GFN1-xTB (tight binding) run on ordered Ge0.3Si0.7 (Imm2), +1.6% biaxial strain in the (001) plane, other dimensions held finished: computed band gap = 0.29 eV; vs experiment: Ge0.3Si0.7 (alloy, amorphous): optical gap = 1.55 eV (film, hydrogenated (a-Si1-xGex:H), glow discharge)
GW (G₀W₀@PBE) run on hafnium germanate (HfGeO4) (P-4m2) finished: computed band gap = 2.12 eV
DFT (PBEsol) run on CuGaSi (P4/nmm) finished: computed band gap = 0.00 eV
DFT (PBE) run on ordered GeS0.5Se0.5, isolated sheet, -2.4% biaxial strain in its plane finished: computed band gap = 0.95 eV
rSCAN run on CsF6RbZr (P-3m1), -0.75% uniaxial strain along [1-100] finished: computed band gap = 7.67 eV
DFT-LDA run on Al2Ga3In3Sb8 (P3m1) finished: computed band gap = 0.00 eV
HSE06@PBE run on Cs2FCl (P4/mbm), on the lattice of Cs2FBr finished: computed band gap = 5.79 eV
HSEsol run on BiIn2LaO6 (P-3m1) finished: computed band gap = 2.47 eV